{"formula": "O_i defect in amorphous In-Ga-Zn oxide, cation ratio In:Ga:Zn = 1:4:1", "case": "at a site where it rests at charge 0 as a peroxide ion, with O bonded to Ga at 1.91 Å, Zn at 1.94 Å, and O bonded to Ga at 1.86 Å, In at 2.26 Å, Fermi level at the conduction band minimum, against ½O2", "xc": "HISS", "remark": "a learned potential made the glass; not checked against measurements, and a related check on crystals missed; a single hole may be bound too weakly; one site in one model", "energy of formation for charge state -1 [eV]": -0.07}
{"formula": "H loss from SiHBr2* to give SiBr2* and H* on the Si-terminated (10-11) facet of hexagonal-phase MoSi2", "xc": "harmonic transition-state theory on optB88-vdW//rev-vdW-DF2", "remark": "the same calculation in rev-vdW-DF2 missed its lab check on barriers; no saddle, as the path falls straight to the products", "log10 of the reverse reaction rate per site in s⁻¹ at unit coverages and 300 °C": 6.7}
{"formula": "germanium–rhenium neutral-atom pair in isolation", "case": "lowest-energy state found, with respect to the isolated atoms", "xc": "scalar-relativistic Hartree-Fock", "remark": "not checked against measurements", "V(r = 0.35 Å) [eV]": 8289.3, "V(r = 0.4 Å) [eV]": 5629.5, "V(r = 0.45 Å) [eV]": 3960.0, "V(r = 0.5 Å) [eV]": 2849.5, "V(r = 0.6 Å) [eV]": 1498.0, "V(r = 0.7 Å) [eV]": 821.1}
{"formula": "decomposition of adsorbed Al(CH2CHCH2)(C2H5) to adsorbed Al(CH2CHCH2) and adsorbed C2H5 on Al/Ir-terminated IrAl(110)", "xc": "rev-vdW-DF2", "remark": "this method missed its lab check", "activation energy from the adsorbed reactant [eV]": 0.90}
{"formula": "short-circuited Al(111)/wurtzite Al0.67Sc0.33N(0001)/Al(111) capacitor", "case": "8 cation planes thick, ordered alloy with zigzag chains of the rarer cation, fcc Al strained to fit the film, abrupt single-domain model, with 2/3 N added for each outermost cation at its top interface, at the bottom electrode", "xc": "PBEsol on r2SCAN+rVV10 geometries", "remark": "the same calculation in r2SCAN+rVV10 missed its lab check; an electrode reconstructed; includes any change in the interface's bonding", "change in electron Schottky barrier height on polarization reversal (P away from minus toward the electrode) [eV]": -0.07}
{"formula": "coherent epitaxial Os film on Ag(100)", "xc": "RPBE", "remark": "the same calculation in r2SCAN+rVV10 missed its lab check on wetting", "formation energy per atom of monolayer 1 relative to the unstrained bulk metal (negative = wetting) [eV]": 3.16, "layer 2 addition energy per atom, relative to the equilibrium bulk metal [eV]": -0.76, "layer 3 addition energy per atom, relative to the equilibrium bulk metal [eV]": 1.20, "γ(1 ML/substrate) − γ(bare substrate), with μ_metal = E_bulk [J m⁻²]": 5.72, "per-atom atomization energy of the first adsorbed monolayer, to free atoms and the bare substrate [eV]": 4.43, "energy change per atom on swapping the first monolayer with the substrate's outermost layer [eV]": -0.80}
{"formula": "gaseous BMe2(OSiMe3)", "case": "name: dimethyl(trimethylsiloxy)borane", "xc": "PBE0-D3(BJ)//ωB97X-D3(BJ)", "remark": "not checked against measurements", "ionization energy without geometry relaxation [eV]": 9.37, "adiabatic ionization potential [eV]": 8.81}
{"formula": "diamond cubic Si", "sg": "Fd-3m", "case": "Co on Si's site, in its lowest form at each charge", "xc": "DFT-HSE06", "formation energy relative to the unstrained crystal at -1.5% hydrostatic volume strain, defect charge 0 [meV]": -28, "formation energy relative to the unstrained crystal at +1.5% hydrostatic volume strain, defect charge 0 [meV]": 20, "strain-induced change in formation energy of the defect in charge state 0, most favourable orientation, (001) biaxial strain of -2% [meV]": -307, "strain-induced change in formation energy of the defect in charge state 0, most favourable orientation, (001) biaxial strain of +2% [meV]": -82, "change in defect formation energy at -1% strain under uniaxial stress along [110] for charge state 0, most favorable orientation [meV]": -62, "change in defect formation energy at +1% strain under uniaxial stress along [110] for charge state 0, most favorable orientation [meV]": -32}
{"formula": "(101) surface of α-cristobalite SiO2 with a single-silanol density of 4.9 nm⁻²", "case": "surface O atom (bonded to H and Si, and to In of the adsorbate; donating an H bond to O; 0.1 Å below the adsorbate-free surface's top heavy atom) beside intact adsorbed InCl3, adsorption density 0.61 nm⁻²", "xc": "r2SCAN ΔSCF on r2SCAN+rVV10 geometries", "remark": "its lab check passed, but had no case like this", "O 1s core-level binding energy (CLBE, from the surface's pre-adsorption vacuum level, aligned to one measured peak) [eV]": 539.44, "binding energy offset of the oxygen 1s photoemission peak from the substrate's own peak [eV]": 1.47, "O 1s BE shift from the substrate line (initial-state part only) [eV]": 1.45, "final-state component of the O 1s CLS (referenced to the substrate line) [eV]": 0.02}
{"formula": "gaseous MoBr4⁻", "case": "quartet, anion of: molybdenum tetrabromide", "xc": "PBE0-D3(BJ)//ωB97X-D3(BJ)", "remark": "the doublet is spin-contaminated, so the true gap may differ much", "relative electronic energy of the doublet state (quartet = 0) [eV]": 0.47}
{"formula": "diamond-cubic Ge", "sg": "Fd-3m", "case": "N on Ge's site next to interstitial H, at the measured lattice, charge 0, atom: N with 1 H at 1.06 Å and 3 Ge at 2.08 Å, part of the defect", "xc": "DFT-r2SCAN", "N Bader charge q (ground state) [e]": -1.33}
{"formula": "amorphous TiO2 with 4.1 OH per nm², carrying the product of O-H* + MoF6 → O-MoF5* + HF (with that O pulled off the surface in the product's settled form)", "case": "reaction MoOF5* + H2 → MoHF5(OH)*, 1.46 nm² supercell, gas pressure 10 Pa", "xc": "transition-state theory on r2SCAN+rVV10", "remark": "not checked against measurements; one patch of a glass that a learned potential made; the precursor's own reaction is doubtful; the product can fall back, so it assumes a further step that takes 1 s; the reference surface relaxed to a lower form; with estimated vibrations", "log10 of the net rate per site in s⁻¹ at 150 °C, ignoring competing reactions": -23.1, "log10 of the net rate per site in s⁻¹ at 250 °C, ignoring competing reactions": -20.7, "log10 of the net rate per site in s⁻¹ at 350 °C, ignoring competing reactions": -19.2, "log10 of the net rate per site in s⁻¹ at 450 °C, ignoring competing reactions": -18.1}
{"formula": "ZB gallium monoarsenide", "case": "Cr(Ga) defect, q = -1, spin state 2S = 4", "xc": "DFT-r2SCAN", "remark": "rough, as its electronic state depends on the k-points", "d(Cr–As) for the 3 closest As atoms [angstrom]": 2.47, "distance between Cr and its 4th closest As neighbour [angstrom]": 2.48}
{"formula": "titanium disilicide", "sg": "Fddd", "case": "gallium diffusing interstitially, a is the shortest and c the longest lattice vector", "xc": "DFT-r2SCAN", "net Bader charge of the Ga atom in the transition state [e]": -0.31, "μ(Ga) at the transition state [μ_B]": 0.0, "relaxation volume at the saddle point [Å3]": 22.0, "shortest Ga–Si separation in the transition-state geometry [angstrom]": 2.28, "shortest Ga–Ti separation in the transition-state geometry [angstrom]": 2.47}
{"formula": "rutile tin(IV) oxide", "case": "H(i)-Va(O), charge +1, C2v symmetry, local vibrational mode: the 3rd highest of 3", "xc": "PBEsol at r2SCAN's lattice", "remark": "the H fills the vacancy; may lie within the host's longitudinal optical band", "harmonic vibrational frequency [cm⁻¹]": 720}
{"formula": "bare Ru(0001)", "case": "Ru atom (bonded to 4 O, and to Ru of the surface) of intact adsorbed RuO4, coverage 0.99 per nm²", "xc": "r2SCAN ΔSCF on r2SCAN+rVV10 geometries", "remark": "its lab check passed, but had no case like this; partly dissociated, with a bond stretched by over 18%; at best metastable, as a reacted form is lower; less sure for a transition metal in a compound", "Ru 3d5/2 BE (vs. EF, one-point calibration to experiment) [eV]": 281.36, "binding energy offset of the ruthenium 3d5/2 photoemission peak from the substrate's own peak [eV]": 1.37, "Ru 3d5/2 BE shift from the substrate line (initial-state part only) [eV]": 1.45, "final-state component of the Ru 3d5/2 CLS (referenced to the substrate line) [eV]": -0.08}
{"formula": "amorphous oxide with a metal composition of In:Ga:Zn = 4:2:3", "case": "O atom (bonded to 2 Ga and 2 Zn; 3.98 Å from the defect) at interstitial H (charge -1; as a hydroxyl; nearest metals Zn at 2.4 Å, Zn at 2.6 Å, Ga at 2.7 Å, In at 2.8 Å and In at 2.8 Å)", "xc": "LAK on r2SCAN geometries", "remark": "such values missed their lab check; a learned potential made the glass; metals trap two of the electrons, and in HSE06 such forms are almost never as stable as charge +1", "¹⁷O quadrupole coupling constant (C_Q) [MHz]": -2.67}
{"formula": "reaction cyclo[CH2CH2CH2CHCHCH]* → chd* + H* on Al-terminated RuAl(100)", "case": "chd: 1,3-cyclohexadiene", "xc": "RPBE//rev-vdW-DF2", "activation energy from the adsorbed reactant [eV]": 1.38}
{"formula": "clean Mo(110)", "case": "full inhibitor layer of imidazole (bound by imidazole → C3H3N2* + ½ H2), 5.9 molecules per nm² in a 1.54 nm² surface cell", "xc": "RPBE//r2SCAN+rVV10", "remark": "r2SCAN+rVV10 missed its lab check on layers' densities and losses", "layer-averaged reaction energy per molecule [eV]": -0.29, "reaction energy for re-adsorption of the most weakly bound molecule [eV]": 1.55}
{"formula": "surface V_Rh on RhAl(110) (CsCl prototype, Al/Rh termination)", "case": "bulk-truncated surface", "xc": "DFT-r2SCAN", "remark": "not checked against measurements", "harmonic TST attempt frequency for the [001] hop [THz]": 21, "magnitude of the imaginary frequency at the saddle point, along [001] [THz]": 3.1}
{"formula": "amorphous InGaZnO4 generated with a cooling rate of 270 K/ps", "case": "Zn atom (bonded to 4 O; 3.74 Å from the defect) at an O vacancy (charge 0; the missing O was bonded to 2 In and 1 Ga; nearest metals In at 1.0 Å, In at 2.2 Å, Ga at 2.9 Å, Ga at 3.4 Å and Zn at 3.7 Å)", "xc": "LAK on r2SCAN geometries", "remark": "such values missed their lab check; a learned potential made the glass; the structure isn't a minimum in HSE06", "⁶⁷Zn C_Q [MHz]": 16.0}
{"formula": "aqueous species In(C3H5O3)(H2O)4²⁺", "case": "octahedral, singlet, ligand bound by 1 alcohol OH and 1 carboxyl O, protonated at coordinated alcohol O; ligand, in any protonation state: L-lactate", "xc": "ωB97M-V/SMD//B3LYP-D4 with no outer waters", "In-O(carboxyl) bond order (Wiberg)": 0.42, "Wiberg bond order from In to the ligand's alcohol OH": 0.30, "lowest In–O(H2O) WBI": 0.31, "In–H₂O Wiberg bond order (highest value)": 0.33}
{"formula": "the reaction (EtCp)* → cyclo[C(CHCH3)CHCHCHCH]* + H* on Ir(211)", "xc": "rev-vdW-DF2", "remark": "this method missed its lab check; the barrier may be too low, as DFT didn't follow the whole path", "activation energy from the adsorbed reactant [eV]": 0.40}
{"formula": "β-Si3N4(0001) with 6.0 F and 6.0 NH per nm²", "case": "C atom (in C4H10AlO; bonded to 3 H and Al) of reacted AlMe2(OiPr) (split into C4H10AlFO (with F from the slab, on F) and CH3 (on Si)), adsorption density 0.67 nm⁻²", "xc": "PBEsol ΔSCF on r2SCAN+rVV10 geometries", "remark": "its lab check passed, but had no case like this; other products may be lower", "C 1s core-level binding energy (CLBE, from the surface's pre-adsorption vacuum level, aligned to one measured peak) [eV]": 288.92}